Relaxed structures from a DFT study of an ordered monolayer of the phosphonic acid C11H26NO3P (R-PO(OH)2 → RPO3H* + ½ H2, R = 11-aminoundecyl) on bare Au(111)

They can include metastable forms, forms that only their symmetry keeps from distorting, and reference structures, such as a clean host or a free molecule. Many lattices were held, and may come from another functional. Learned potentials proposed many of the starting structures, and made any amorphous part.

A slab (12 Au, 11 C, 25 H, 1 N, 3 O and 1 P atoms), relaxed in rev-vdW-DF2 with the first 6 atoms held:
53
Lattice="0 5.0219 0 -4.3491 -2.5109 0 0 0 42" pbc="T T F"
Au -1.45 -0.837 1
Au -2.899 1.674 1
Au 0 1.674 1
Au -2.899 -1.674 3.367
Au -1.45 0.837 3.367
Au 0 3.348 3.367
Au -0.011 0.013 5.75
Au -2.908 -0.012 5.766
Au -1.443 2.521 5.757
Au -1.472 -0.843 8.108
Au -2.918 1.689 8.1
Au -0.009 1.684 8.154
O -1.201 4.256 10.301
O -0.186 1.634 10.481
H -3.396 0.522 10.831
O -2.679 1.222 10.906
P -1.186 0.597 10.991
C -0.855 0.279 12.74
H -1.989 3.46 12.688
H -4.181 2.377 12.766
H -0.836 1.244 13.277
C -1.857 -0.698 13.366
H -2.849 -0.214 13.442
H -2.583 2.018 14.712
H -0.425 3.345 14.657
C -1.413 3.838 14.747
H -1.254 -0.316 15.416
C -2.401 2.87 15.395
H -3.383 -1.651 15.514
H -0.951 1.843 16.631
H -3.099 0.521 16.71
C -1.933 2.342 16.75
C -2.918 1.371 17.397
H -1.754 3.194 17.435
H -3.899 1.871 17.518
H -1.471 0.337 18.631
H -3.608 -0.988 18.719
C -2.451 0.839 18.751
C -3.441 -0.128 19.396
H -2.267 1.69 19.435
H -0.077 2.881 19.496
H -1.993 -1.095 20.688
H -4.083 2.507 20.706
C -2.997 -0.635 20.768
C -3.972 -1.641 21.374
H -0.624 1.338 21.448
H -2.898 0.227 21.455
H -2.532 2.471 22.705
C -3.551 2.897 22.756
H -1.083 -0.33 23.2
N -0.116 4.356 23.232
H -3.499 -1.245 23.433
H -4.27 1.607 24.208

A slab (12 Au, 11 C, 25 H, 1 N, 3 O and 1 P atoms), relaxed in rev-vdW-DF2 with the first 6 atoms held:
53
Lattice="0 5.0219 0 -4.3491 -2.5109 0 0 0 42" pbc="T T F"
Au -1.45 -0.837 1
Au -2.899 1.674 1
Au 0 1.674 1
Au -2.899 -1.674 3.367
Au -1.45 0.837 3.367
Au 0 3.348 3.367
Au -2.907 0.003 5.75
Au -4.336 2.513 5.765
Au -1.457 2.493 5.755
Au -0.01 1.636 8.106
Au -1.447 4.162 8.097
Au -2.903 1.655 8.155
O -0.073 1.9 10.298
O -2.851 1.467 10.485
H -2.211 3.153 10.833
O -1.964 -0.898 10.91
P -3.25 0.083 10.992
C -3.698 0.207 12.74
H -0.381 0.818 12.682
H -0.218 3.4 12.763
H -2.873 0.704 13.282
H -3.134 -1.768 13.441
C -4.049 -1.149 13.363
H -1.271 2.108 14.647
H -1.325 -0.427 14.709
C -0.347 1.503 14.741
H -4.029 -0.431 15.412
C -0.685 0.164 15.393
H -4.106 2.082 15.518
H -2.312 0.898 16.614
C -1.384 0.307 16.744
H -2.355 3.396 16.704
H -0.746 0.898 17.429
C -1.726 3.991 17.395
H -0.797 3.403 17.535
H -3.377 -0.311 18.595
C -2.443 -0.891 18.737
H -3.387 2.185 18.692
H -1.82 -0.29 19.427
C -2.776 2.791 19.389
H -1.84 2.217 19.539
H -0.105 0.967 20.564
C -3.508 2.924 20.723
H -0.065 3.469 20.688
H -2.913 -1.475 21.418
C -3.809 1.578 21.379
H -2.868 1.02 21.541
H -1.149 -0.268 22.553
H -0.94 2.293 22.725
C -0.189 4.213 22.712
N -0.363 2.889 23.326
H -3.942 2.326 23.401
H -0.862 2.969 24.216

A slab (12 Au, 11 C, 25 H, 1 N, 3 O and 1 P atoms), relaxed in rev-vdW-DF2 with the first 6 atoms held:
53
Lattice="0 5.0219 0 -4.3491 -2.5109 0 0 0 42" pbc="T T F"
Au -1.45 -0.837 1
Au -2.899 1.674 1
Au 0 1.674 1
Au -2.899 -1.674 3.367
Au -1.45 0.837 3.367
Au 0 3.348 3.367
Au -2.895 0.002 5.757
Au -1.47 2.51 5.764
Au -0.001 5.008 5.75
Au -1.478 -0.846 8.105
Au -0.009 1.654 8.099
Au -2.907 1.667 8.155
O -1.286 -0.673 10.297
O -3.051 1.516 10.484
H -1.273 1.8 10.824
O -0.308 2.072 10.893
P -0.102 3.676 10.988
H -2.382 -0.961 12.684
C -0.221 4.116 12.738
H -0.072 0.188 12.763
H -3.725 1.145 13.28
H -1.651 2.634 13.432
C -1.57 3.737 13.361
H -3.93 -0.771 14.715
C -1.768 -0.663 14.744
H -1.705 0.44 14.655
C -3.098 -1.043 15.394
H -0.935 4.066 15.412
H -3.149 2.877 15.503
H -3.274 0.716 16.643
H -1.134 2 16.724
C -3.321 -0.386 16.755
H -2.488 -0.652 17.434
C -0.3 1.741 17.406
H -0.342 0.64 17.526
H -0.477 3.508 18.642
H -2.687 2.299 18.736
C -0.526 2.408 18.762
H -4.042 -0.366 19.443
C -1.854 2.027 19.414
H -1.904 0.926 19.524
H -4.245 -2.383 20.723
H -1.984 3.777 20.689
C -2.074 2.677 20.78
C -3.425 2.322 21.395
H -3.499 1.221 21.486
H -1.271 2.349 21.468
H -3.518 -0.979 22.702
C -3.645 -2.076 22.768
N -0.663 0.161 23.243
H -0.849 4.176 23.218
H -2.853 2.57 23.454
H -0.781 0.46 24.214

A slab (12 Au, 11 C, 25 H, 1 N, 3 O and 1 P atoms), relaxed in rev-vdW-DF2 with the first 6 atoms held:
53
Lattice="0 5.0219 0 -4.3491 -2.5109 0 0 0 42" pbc="T T F"
Au -1.45 -0.837 1
Au -2.899 1.674 1
Au 0 1.674 1
Au -2.899 -1.674 3.367
Au -1.45 0.837 3.367
Au 0 3.348 3.367
Au -2.896 0.012 5.754
Au -4.343 2.499 5.756
Au -1.469 2.519 5.765
Au -1.473 -0.848 8.107
Au 0 1.672 8.078
Au -2.934 1.683 8.175
O -1.306 -0.646 10.366
O -2.867 1.442 10.499
O -0.333 1.711 10.635
H -0.558 2.689 10.673
P -1.599 0.737 10.954
H -2.658 -1.317 12.669
C -1.528 0.531 12.75
H -0.508 0.148 12.936
H -1.59 1.527 13.224
C -2.567 -0.435 13.329
H -3.563 0.047 13.33
C -2.186 -0.872 14.746
H -3.338 2.318 14.738
H -1.19 3.665 14.714
C -3.183 -1.828 15.398
H -2.06 0.021 15.39
H -4.171 -1.335 15.48
H -1.749 2.217 16.69
H -3.896 0.885 16.763
C -2.737 2.711 16.778
H -2.576 -1.438 17.44
C -3.724 1.749 17.435
H -0.359 4.758 17.54
H -2.278 0.747 18.695
C -3.264 1.242 18.801
H -0.059 1.918 18.778
C -4.248 0.272 19.451
H -3.093 2.103 19.475
H -0.887 3.274 19.548
H -2.794 -0.682 20.745
C -3.8 -0.226 20.825
H -0.528 0.399 20.773
C -0.42 1.276 21.437
H -3.703 0.638 21.509
H -1.423 1.739 21.512
C -4.342 -1.712 22.82
H -3.323 2.884 22.767
N -0.905 -0.251 23.305
H -1.871 0.089 23.279
H -4.287 -0.829 23.493
H -0.704 4.534 24.279

A slab (28 Au, 22 C, 50 H, 2 N, 6 O and 2 P atoms), relaxed in rev-vdW-DF2 with the first 14 atoms held:
110
Lattice="-2.8994 10.0437 0 -4.3491 -2.5109 0 0 0 42" pbc="T T F"
Au -4.349 -0.837 1
Au -1.45 -0.837 1
Au -2.899 1.674 1
Au -4.349 4.185 1
Au -1.45 4.185 1
Au -5.799 6.696 1
Au -2.899 6.696 1
Au -2.899 -1.674 3.367
Au -4.349 0.837 3.367
Au -1.45 0.837 3.367
Au -5.799 3.348 3.367
Au -2.899 3.348 3.367
Au -4.349 5.859 3.367
Au -2.899 8.37 3.367
Au -4.335 2.564 5.739
Au -1.431 2.559 5.72
Au -4.342 -2.472 5.769
Au -2.874 0.023 5.769
Au -5.785 5.05 5.788
Au -2.904 5.068 5.761
Au -4.327 7.587 5.768
Au -4.276 -0.714 8.094
Au -2.853 1.792 8.104
Au -1.388 4.273 8.114
Au -5.746 6.781 8.137
Au -2.829 6.796 8.135
Au -1.399 -0.739 8.2
Au -4.284 4.248 8.195
O -4.863 -0.622 10.211
O -3.263 6.673 10.284
O -1.395 -0.548 10.566
O -4.007 4.186 10.589
H -5.281 3.095 10.99
P -0.533 0.615 11.067
O -1.619 4.875 11.091
P -3.15 5.364 11.075
H -5.562 8.316 11.058
O -6.269 7.628 11.247
H -4.475 0.538 12.45
H -2.179 1.507 12.484
H -2.578 7.699 12.522
C -1.146 1.164 12.678
H -4.662 6.144 12.692
C -3.611 5.814 12.766
C -4.651 -0.202 13.251
C -2.728 6.945 13.316
H -1.207 0.303 13.365
H -3.583 4.916 13.407
H -3.661 -0.59 13.558
H -6.076 4.033 13.565
H -4.292 2.377 14.131
H -1.96 3.39 14.106
H -6.554 6.944 14.271
H -4.325 8.043 14.264
C -0.971 3.014 14.43
C -3.334 7.631 14.54
C -4.486 1.667 14.961
C -6.799 6.239 15.09
H -1.168 2.293 15.247
H -3.491 1.293 15.276
H -3.531 6.887 15.338
H -5.83 5.815 15.417
H -1.773 5.317 15.806
H -1.159 -0.105 15.922
H -4.073 4.272 15.851
H -3.416 -1.209 15.972
C -5.139 2.41 16.126
C -3.087 9.518 16.249
C -4.281 3.551 16.667
C -3.653 -1.915 16.792
H -5.355 1.694 16.943
H -3.292 3.154 16.971
H -5.581 7.707 17.112
H -3.33 8.812 17.067
H -5.896 4.699 17.538
H -3.201 0.699 17.633
H -0.914 1.769 17.642
H -3.82 6.134 17.567
C -4.914 4.291 17.845
C -4.281 -1.148 17.956
C -4.039 5.419 18.386
C -3.399 -0.007 18.463
H -5.131 3.57 18.658
H -3.062 5.01 18.705
H -4.496 -1.844 18.791
H -2.411 -0.406 18.759
H -3.627 8.044 19.201
H -2.943 2.619 19.289
H -5.662 6.552 19.27
H -4.995 1.16 19.359
C -4.001 0.761 19.641
C -4.663 6.174 19.559
C -3.797 7.338 20.035
C -3.105 1.904 20.116
H -2.801 6.952 20.327
H -2.11 1.495 20.378
H -4.82 5.466 20.395
H -4.182 0.054 20.475
H -5.418 8.451 20.93
H -4.675 3.051 21.07
C -4.404 8.107 21.202
C -3.667 2.664 21.312
N -3.592 9.294 21.517
N -2.806 3.81 21.642
H -2.626 9.018 21.714
H -1.846 3.494 21.805
H -4.521 7.412 22.065
H -3.796 1.951 22.16
H -1.044 -0.277 22.353
H -3.117 4.271 22.5

A slab (28 Au, 22 C, 50 H, 2 N, 6 O and 2 P atoms), relaxed in rev-vdW-DF2 with the first 14 atoms held:
110
Lattice="-2.8994 10.0437 0 -4.3491 -2.5109 0 0 0 42" pbc="T T F"
Au -4.349 -0.837 1
Au -1.45 -0.837 1
Au -2.899 1.674 1
Au -4.349 4.185 1
Au -1.45 4.185 1
Au -5.799 6.696 1
Au -2.899 6.696 1
Au -2.899 -1.674 3.367
Au -4.349 0.837 3.367
Au -1.45 0.837 3.367
Au -5.799 3.348 3.367
Au -2.899 3.348 3.367
Au -4.349 5.859 3.367
Au -2.899 8.37 3.367
Au -2.906 5.038 5.743
Au -4.354 7.572 5.743
Au -4.333 -2.467 5.754
Au -2.893 0.05 5.76
Au -4.369 2.525 5.786
Au -1.466 2.549 5.776
Au -5.8 5.073 5.753
Au -1.435 -0.732 8.05
Au -4.381 -0.73 8.132
Au -5.785 6.725 8.142
Au -2.897 6.725 8.108
Au -2.943 1.765 8.178
Au -4.382 4.25 8.15
Au -1.5 4.263 8.208
O -4.092 9.094 10.202
O -5.583 6.951 10.357
O -2.837 1.746 10.561
O -1.981 4.207 10.617
O -3.667 -0.77 10.792
H -3.41 0.213 10.79
H -5.138 2.958 10.945
P -5.247 8.344 10.876
O -4.446 3.686 10.996
P -2.936 3.15 11.176
H -2.677 8.067 12.134
H -3.437 6.515 12.519
C -4.788 8.216 12.615
H -4.864 0.641 12.791
C -3.404 7.582 12.811
H -1.89 -0.796 13.01
H -1.131 1.526 13.033
C -2.668 3.058 12.968
H -5.577 7.657 13.149
H -3.453 2.413 13.402
C -1.267 2.574 13.357
H -2.85 4.08 13.351
H -5.177 5.174 13.851
H -5.847 3.612 14.336
C -2.952 7.734 14.262
C -5.895 4.7 14.548
H -2.989 8.809 14.535
H -3.19 0.193 14.574
C -0.983 2.716 14.855
H -3.675 7.235 14.938
H -3.861 -1.374 15.03
H -5.435 1.269 15.145
C -3.936 -0.288 15.237
H -1.747 2.169 15.441
H -3.339 4.926 15.67
C -5.478 4.966 15.994
H -4.022 3.373 16.17
H -5.533 6.056 16.189
H -1.414 -0.107 16.324
C -4.081 4.465 16.351
C -3.546 -0.02 16.689
H -6.218 4.506 16.679
H -3.594 1.069 16.885
H -5.01 8.414 16.881
C -2.148 -0.533 17.037
H -4.289 -0.482 17.368
H -1.55 4.75 17.506
C -3.694 4.765 17.798
H -2.227 3.184 17.964
H -3.757 5.856 17.977
H -6.83 7.235 18.077
C -2.298 4.271 18.169
C -1.709 -0.207 18.464
H -4.441 4.309 18.479
H -1.74 0.893 18.607
H -3.173 8.228 18.661
C -3.208 9.327 18.801
H -2.438 -0.624 19.184
H -4.131 1.963 19.303
C -1.923 4.538 19.626
H -4.826 0.419 19.809
H -1.994 5.622 19.837
H -4.981 7.083 19.811
C -4.879 1.51 19.984
C -7.113 7.156 20.223
H -2.672 4.056 20.287
H -4.256 -1.79 20.371
H -5.665 5.566 20.431
C -5.701 6.668 20.54
H -3.474 9.221 20.942
H -2.463 1.442 21.1
C -4.475 1.792 21.426
H -4.467 2.893 21.588
N -3.2 1.132 21.739
C -5.247 7.047 21.944
H -5.243 1.382 22.108
H -3.766 5.616 22.061
H -5.3 8.145 22.059
N -3.851 6.632 22.165
H -2.888 1.36 22.686
H -5.96 6.612 22.677
H -3.555 6.855 23.118

A slab (28 Au, 22 C, 50 H, 2 N, 6 O and 2 P atoms), relaxed in rev-vdW-DF2 with the first 14 atoms held:
110
Lattice="-2.8994 10.0437 0 -4.3491 -2.5109 0 0 0 42" pbc="T T F"
Au -4.349 -0.837 1
Au -1.45 -0.837 1
Au -2.899 1.674 1
Au -4.349 4.185 1
Au -1.45 4.185 1
Au -5.799 6.696 1
Au -2.899 6.696 1
Au -2.899 -1.674 3.367
Au -4.349 0.837 3.367
Au -1.45 0.837 3.367
Au -5.799 3.348 3.367
Au -2.899 3.348 3.367
Au -4.349 5.859 3.367
Au -2.899 8.37 3.367
Au -1.449 2.53 5.743
Au -4.347 2.555 5.721
Au -2.904 5.079 5.742
Au -2.92 -0.001 5.777
Au -0.013 0.04 5.781
Au -5.791 5.059 5.77
Au -4.328 7.584 5.783
Au -1.453 -0.811 8.143
Au -2.939 1.754 8.066
Au -4.337 4.249 8.131
Au -1.44 4.256 8.09
Au -5.786 6.745 8.142
Au -4.373 -0.76 8.19
Au -2.865 6.756 8.18
O -1.63 -0.547 10.313
O -4.739 -0.759 10.432
O -3.356 4.144 10.433
O -2.669 6.65 10.546
O -2.95 1.595 10.662
H -2.985 2.61 10.716
P -1.533 0.857 10.912
H -5.716 5.199 10.958
P -3.502 5.504 11.131
O -5.041 5.933 11.106
H -1.422 3.923 12.407
H -2.937 9.001 12.365
C -1.405 0.592 12.696
H -3.591 -2.06 12.846
H -5.237 3.014 12.901
C -3.054 5.296 12.871
H -2.302 0.011 12.974
C -3.027 9.864 13.046
C -1.642 4.745 13.113
H -1.462 1.563 13.218
H -3.8 4.599 13.292
H -3.206 6.264 13.382
H -4.23 0.37 14.138
H -5.871 5.353 14.094
C -3.019 9.368 14.491
C -1.514 4.241 14.552
H -3.878 8.684 14.64
H -2.302 3.48 14.719
H -5.227 6.837 14.798
C -4.514 1.11 14.91
H -3.722 1.884 14.891
C -6.077 6.128 14.858
H -0.283 0.168 15.189
H -1.745 5.062 15.258
H -4.467 4.127 15.835
H -2.894 -0.914 15.903
C -6.108 5.48 16.24
C -4.548 0.431 16.279
H -0.994 2.17 16.267
H -2.566 7.232 16.263
C -4.787 4.822 16.636
C -3.232 -0.219 16.696
H -3.995 5.594 16.697
H -2.442 0.553 16.775
H -4.858 1.164 17.048
H -6.387 6.233 17.001
H -3.167 2.776 17.565
H -4.568 7.744 17.655
H -4.123 -1.755 17.924
H -5.635 3.272 17.873
C -3.34 -0.977 18.019
C -4.864 4.063 17.959
C -3.539 3.429 18.378
H -2.774 4.221 18.499
C -4.931 8.414 18.458
H -4.151 9.194 18.567
H -3.696 -0.29 18.809
H -5.219 4.738 18.76
H -1.905 1.389 19.283
H -3.386 6.285 19.378
H -4.392 1.814 19.525
H -5.813 6.84 19.648
C -3.646 2.62 19.671
C -5.04 7.624 19.762
C -2.32 1.999 20.109
C -3.716 6.983 20.172
H -2.927 7.755 20.242
H -1.574 2.795 20.303
H -4.052 3.258 20.479
H -5.394 8.287 20.574
H -0.781 -0.055 21.046
H -2.256 4.9 21.138
H -3.214 0.343 21.162
C -2.451 1.12 21.358
H -4.605 5.497 21.474
C -3.779 6.24 21.502
N -1.231 0.449 21.815
N -2.465 5.647 21.807
H -0.548 1.128 22.162
H -2.842 1.724 22.197
H -4.02 6.958 22.304
H -2.478 5.211 22.732

A slab (28 Au, 22 C, 50 H, 2 N, 6 O and 2 P atoms), relaxed in rev-vdW-DF2 with the first 14 atoms held:
110
Lattice="-2.8994 10.0437 0 -4.3491 -2.5109 0 0 0 42" pbc="T T F"
Au -4.349 -0.837 1
Au -1.45 -0.837 1
Au -2.899 1.674 1
Au -4.349 4.185 1
Au -1.45 4.185 1
Au -5.799 6.696 1
Au -2.899 6.696 1
Au -2.899 -1.674 3.367
Au -4.349 0.837 3.367
Au -1.45 0.837 3.367
Au -5.799 3.348 3.367
Au -2.899 3.348 3.367
Au -4.349 5.859 3.367
Au -2.899 8.37 3.367
Au -4.358 -2.444 5.741
Au -5.798 5.059 5.728
Au -4.337 7.574 5.733
Au -2.912 0.047 5.757
Au -4.363 2.535 5.784
Au -1.455 2.552 5.814
Au -2.895 5.05 5.765
Au -1.439 -0.752 8.13
Au -2.911 1.735 8.145
Au -4.387 4.295 8.104
Au -5.809 6.794 8.113
Au -2.946 6.823 8.089
Au -4.328 -0.801 8.194
Au -1.478 4.227 8.18
O -2.756 6.814 10.275
O -3.139 1.7 10.423
O -1.814 4.366 10.46
O -3.926 -0.799 10.558
H -3.951 3.13 10.682
O -4.63 3.885 10.683
P -1.783 5.823 10.914
H -0.857 0.591 10.998
O -1.538 -0.139 11.128
P -3.07 0.335 11.128
H -5.736 5.54 12.612
H -3.137 7.862 12.644
C -2.067 5.986 12.693
H -4.667 0.738 12.806
C -3.575 0.572 12.852
H -2.988 5.425 12.935
H -2.982 2.651 12.989
C -2.203 7.467 13.079
H -5.578 2.991 13.224
H -3.415 -0.391 13.373
C -2.883 1.725 13.588
H -1.799 1.523 13.666
H -6.363 7.328 14.317
C -6.529 5.186 14.588
H -3.64 9.279 14.73
H -4.576 2.006 14.905
C -3.473 1.952 14.984
H -3.111 4.08 14.974
H -5.52 4.954 14.985
C -6.915 6.616 14.963
H -2.873 6.993 15.089
H -3.261 1.074 15.625
C -2.969 3.224 15.665
H -1.879 3.149 15.839
H -4.222 -0.992 16.156
C -6.652 6.954 16.429
H -5.558 7.034 16.594
H -4.774 3.544 16.811
H -3.417 5.67 16.85
C -4.434 -1.8 16.884
H -1.184 0.563 16.861
C -3.68 3.532 16.984
H -2.645 8.63 17.071
C -3.256 4.867 17.596
H -3.492 2.715 17.708
H -2.168 4.852 17.796
H -4.724 0.683 18.065
C -4.01 -1.347 18.279
H -2.929 -1.098 18.268
H -5.09 5.229 18.687
H -3.77 7.367 18.662
C -4.8 -0.146 18.796
H -1.526 2.099 18.847
C -4 5.232 18.881
H -4.12 -2.19 18.989
C -3.586 6.595 19.435
H -3.815 4.452 19.646
H -2.495 6.595 19.617
H -5.009 2.374 19.907
H -3.248 0.559 20.127
C -4.333 0.335 20.169
H -4.016 9.129 20.419
H -5.397 7.003 20.544
C -5.084 1.569 20.665
C -4.306 7 20.722
H -1.812 3.853 20.774
H -4.461 -0.486 20.899
C -3.869 8.378 21.218
H -2.783 8.357 21.432
H -4.104 6.246 21.507
H -5.198 4.024 21.722
H -3.455 2.269 21.896
C -4.549 2.092 21.994
H -2.782 -1.088 22.233
N -5.3 3.284 22.426
C -4.608 8.856 22.463
H -4.676 1.312 22.768
N -1.213 0.138 22.87
H -0.26 0.061 23.239
H -4.893 3.663 23.286
H -4.513 8.085 23.259
H -1.79 0.532 23.617

A slab (28 Au, 22 C, 50 H, 2 N, 6 O and 2 P atoms), relaxed in rev-vdW-DF2 with the first 14 atoms held:
110
Lattice="-2.8994 10.0437 0 -4.3491 -2.5109 0 0 0 42" pbc="T T F"
Au -4.349 -0.837 1
Au -1.45 -0.837 1
Au -2.899 1.674 1
Au -4.349 4.185 1
Au -1.45 4.185 1
Au -5.799 6.696 1
Au -2.899 6.696 1
Au -2.899 -1.674 3.367
Au -4.349 0.837 3.367
Au -1.45 0.837 3.367
Au -5.799 3.348 3.367
Au -2.899 3.348 3.367
Au -4.349 5.859 3.367
Au -2.899 8.37 3.367
Au -4.362 2.536 5.725
Au -1.452 2.528 5.737
Au -2.935 5.049 5.748
Au -2.905 -0.004 5.754
Au -0.028 0.011 5.775
Au -5.809 5.023 5.788
Au -4.364 7.552 5.778
Au -1.46 4.156 8.037
Au -4.425 -0.858 8.129
Au -2.945 1.671 8.101
Au -4.424 4.205 8.136
Au -1.547 -0.833 8.217
Au -5.898 6.685 8.178
Au -3.048 6.764 8.166
O -2.1 5.449 9.908
O -3.818 3.585 10.285
O -4.334 -0.44 10.384
O -4.735 8.952 10.726
P -2.767 4.492 10.935
H -3.18 9.508 11.028
H -1.04 3.066 11.112
O -6.545 7.231 11.086
P -3.284 -1.252 11.178
O -1.656 3.64 11.681
H -4.279 6.082 11.805
H -6.314 4.567 12.093
C -3.448 5.51 12.255
H -3.066 1.325 12.392
C -3.509 -0.756 12.897
C -2.409 6.45 12.885
H -3.888 4.832 13.007
H -4.6 -0.75 13.063
C -2.917 0.619 13.228
H -5.933 3.338 13.312
H -1.826 0.507 13.358
H -3.087 -1.538 13.548
H -3.821 7.953 13.517
H -5.864 6.37 13.864
C -3.018 7.34 13.97
H -2.696 3.175 14.235
H -4.594 1.458 14.286
C -3.54 1.198 14.5
C -6.353 5.755 14.641
H -3.505 6.71 14.739
C -2.801 2.419 15.038
H -5.547 5.148 15.101
H -0.539 -0.274 15.25
H -3.571 0.418 15.286
H -1.767 2.128 15.312
H -5.501 8.248 15.62
C -6.973 6.66 15.707
H -4.504 3.372 15.97
H -2.569 4.994 16.063
C -3.485 3.043 16.253
C -5.977 7.603 16.382
H -3.112 8.545 16.478
C -2.713 4.22 16.844
H -5.152 7.012 16.826
H -4.576 -1.02 17.038
H -3.629 2.269 17.032
H -1.695 3.886 17.127
H -2.389 0.147 17.281
C -3.707 -1.561 17.462
H -4.421 5.161 17.781
H -2.487 6.795 17.838
C -2.735 -0.55 18.069
C -3.396 4.844 18.059
H -4.118 -2.201 18.265
H -4.727 8.966 18.419
C -2.631 6.034 18.632
H -4.294 0.699 18.915
H -2.204 2.074 18.943
H -5.967 3.194 18.932
H -3.515 4.081 18.851
C -3.334 0.244 19.231
H -6.802 6.132 19.534
H -4.357 6.97 19.543
C -2.402 1.34 19.746
C -3.327 6.681 19.828
H -3.584 -0.459 20.05
H -1.421 0.905 20.015
C -2.585 7.91 20.352
H -3.424 5.927 20.633
H -3.956 2.49 20.721
H -5.914 5.106 20.669
C -2.957 2.08 20.957
H -4.321 8.878 21.199
N -2.075 3.199 21.321
H -1.12 2.859 21.466
C -3.298 8.599 21.51
H -3.105 1.346 21.784
N -6.941 7.323 21.892
H -5.967 7.114 22.131
H -2.375 3.638 22.195
H -3.404 7.875 22.349
H -0.117 0.211 22.722

A slab (16 Au, 11 C, 25 H, 1 N, 3 O and 1 P atoms), relaxed in rev-vdW-DF2 with the first 8 atoms held:
57
Lattice="-2.8994 5.0219 0 -4.3491 -2.5109 0 0 0 42" pbc="T T F"
Au -4.349 -0.837 1
Au -1.45 -0.837 1
Au -5.799 1.674 1
Au -2.899 1.674 1
Au -2.899 -1.674 3.367
Au -4.349 0.837 3.367
Au -1.45 0.837 3.367
Au -2.899 3.348 3.367
Au -2.893 -0.002 5.741
Au -1.461 2.517 5.734
Au -4.372 2.519 5.778
Au -2.901 5.01 5.758
Au -4.358 -0.828 8.096
Au -1.491 -0.817 8.135
Au -5.795 1.653 8.144
Au -2.902 1.672 8.113
O -1.208 -0.469 10.336
O -5.905 1.43 10.453
H -4.294 1.992 10.942
P -2.977 3.793 11.035
O -3.324 2.225 11.077
H -3.284 -1.336 12.084
H -4.995 -1.094 12.437
C -2.882 4.397 12.734
C -4.088 -1.619 12.789
H -6.404 1.336 13.218
H -3.81 4.119 13.263
H -2.725 0.662 13.58
H -4.399 0.888 14.075
C -3.714 -1.166 14.2
C -3.471 0.337 14.33
H -5.699 3.315 14.518
H -4.502 -1.475 14.914
H -2.022 2.569 15.167
C -3.013 0.733 15.734
H -3.701 2.784 15.672
C -2.77 2.23 15.909
H -2.084 0.181 15.979
H -3.763 0.395 16.475
H -5.676 1.945 16.726
H -3.007 4.653 17.224
C -2.3 2.614 17.311
C -6.419 1.604 17.473
H -1.359 2.073 17.536
H -3.034 2.265 18.062
H -2.121 -1.157 18.237
H -3.806 -0.964 18.73
C -5.957 2.021 18.87
C -2.866 -1.489 18.987
H -5.012 1.504 19.124
H -6.7 1.681 19.618
H -1.603 0.755 19.725
C -2.417 -1.028 20.368
N -2.303 0.438 20.403
H -4.378 3.462 20.636
H -3.173 -1.325 21.118
H -1.986 0.76 21.32

A slab (16 Au, 11 C, 25 H, 1 N, 3 O and 1 P atoms), relaxed in rev-vdW-DF2 with the first 8 atoms held:
57
Lattice="-2.8994 5.0219 0 -4.3491 -2.5109 0 0 0 42" pbc="T T F"
Au -4.349 -0.837 1
Au -1.45 -0.837 1
Au -5.799 1.674 1
Au -2.899 1.674 1
Au -2.899 -1.674 3.367
Au -4.349 0.837 3.367
Au -1.45 0.837 3.367
Au -2.899 3.348 3.367
Au -5.789 0.006 5.733
Au -4.341 2.52 5.745
Au -2.894 -0.016 5.773
Au -0.005 0.002 5.757
Au -4.305 -0.795 8.107
Au -5.756 1.68 8.112
Au -2.865 1.691 8.105
Au -4.305 4.171 8.162
O -4.825 -0.921 10.259
O -4.023 4.121 10.621
O -5.959 2.301 10.813
H -5.254 3.028 10.838
P -0.233 0.279 11.016
H -3.455 -0.083 12.42
H -5.155 0.303 12.561
C -4.733 -1.804 12.779
C -4.363 -0.327 13.001
H -1.416 0.5 13.107
H -6.969 2.537 13.342
H -3.103 1.877 13.916
H -4.797 2.106 14.343
C -4.131 0.048 14.463
C -3.884 1.55 14.633
H -3.26 -0.515 14.854
H -4.993 -0.261 15.083
H -2.468 3.778 15.481
C -3.47 1.945 16.049
H -4.153 3.998 15.964
C -3.226 3.445 16.216
H -2.549 1.393 16.323
H -4.241 1.615 16.769
H -3.242 -1.856 17.042
H -0.578 0.854 17.522
C -2.771 3.836 17.622
C -3.993 -2.195 17.782
H -6.181 0.786 17.859
H -3.513 3.489 18.366
H -2.597 0.063 18.561
H -4.285 0.261 19.042
C -3.545 -1.779 19.183
C -3.349 -0.268 19.305
H -5.503 2.723 19.447
H -4.296 -2.117 19.923
H -2.085 1.971 20.057
C -2.907 0.188 20.69
N -2.79 1.654 20.729
H -1.971 -0.347 20.962
H -3.668 -0.109 21.434
H -2.477 1.973 21.649

A slab (16 Au, 11 C, 25 H, 1 N, 3 O and 1 P atoms), relaxed in rev-vdW-DF2 with the first 8 atoms held:
57
Lattice="-2.8994 5.0219 0 -4.3491 -2.5109 0 0 0 42" pbc="T T F"
Au -4.349 -0.837 1
Au -1.45 -0.837 1
Au -5.799 1.674 1
Au -2.899 1.674 1
Au -2.899 -1.674 3.367
Au -4.349 0.837 3.367
Au -1.45 0.837 3.367
Au -2.899 3.348 3.367
Au -4.337 -2.501 5.748
Au -2.9 0.015 5.723
Au -4.359 2.51 5.763
Au -1.471 2.533 5.775
Au -4.332 -0.789 8.101
Au -1.438 -0.782 8.103
Au -2.857 1.729 8.103
Au -5.81 1.761 8.189
O -3.156 1.163 10.222
O -5.676 1.786 10.562
P -4.229 1.852 11.078
H -2.885 3.641 11.068
O -3.837 3.393 11.281
H -2.037 0.675 12.409
H -4.553 0.002 12.482
C -4.154 1.014 12.68
C -2.725 0.92 13.237
H -4.848 1.511 13.382
H -2.418 1.902 13.641
H -2.918 -1.125 13.889
H -3.383 4.529 13.965
C -2.586 -0.157 14.313
C -1.153 -0.298 14.827
H -3.268 0.058 15.16
H -0.82 0.663 15.265
H -4.205 2.646 15.421
H -6.117 0.782 15.551
C -3.887 3.611 15.862
C -2.461 3.479 16.396
H -4.578 3.795 16.71
H -6.494 1.932 16.84
H -2.608 1.401 16.987
H -4.53 -0.47 17.157
C -2.303 2.367 17.433
C -5.234 -0.27 17.99
H -3.007 2.551 18.269
H -4.921 0.701 18.421
H -1.079 0.179 18.611
H -2.973 -1.697 18.742
C -0.744 1.142 19.044
C -3.671 -1.522 19.586
H -1.434 1.352 19.885
H -3.34 -0.585 20.069
H -2.445 3.927 20.109
H -4.416 2.006 20.353
C -6.437 2.355 20.586
N -5.064 2.269 21.102
H -7.109 2.533 21.443
H -4.991 1.544 21.819
